DFT-PBEsol predicts that BaCaSbBr (R-3m, rhombohedral) has a static dielectric constant of 11.1.
DFT-PBEsol predicts that Rb₃AgH₄ (Imm2, orthorhombic) (remark: without LO-TO splitting) has a highest zone-center phonon of 1376 cm-1.
DFT-r2SCAN predicts that MgNi₂B₂ (I4/mmm, tetragonal) has a volume of 9.8 Å³/atom.
DFT (LDA) gives C24H14N2O2Te2 (P21/c) (remark: doubtful) an electron effective mass of 3.09 m_e.
SevenNet-l3i5 (machine-learned potential) gives Ni9AuSb2 (P4/mmm) a lowest optical phonon at the zone centre (negative if imaginary) of 66.65 cm⁻¹.
DFT-PBEsol predicts that Fe₄CoPdAu₂ (I4/mmm, tetragonal) has a density of states within about 0.2 eV of the Fermi level of 0.772 states/eV per atom, a spin polarisation near the Fermi level of -59.56 % and a largest spin moment on one atom of 2.739 μB.
DFT-r2SCAN gives ZrAu₃ (Pmmn, orthorhombic) ((010) in-plane biaxial strain of -1.5%) a density of states within about 0.2 eV of the Fermi level of 0.470 states/eV per atom, an energy relative to the unstrained cell of 4.849 meV/atom and a mean in-plane stress, positive in tension of -2.749 GPa.
DFT-r2SCAN predicts that Hg₃Ga₂O₆ (R-3c, rhombohedral) has a hole mass (harmonic mean over directions) of 2.425 m_e.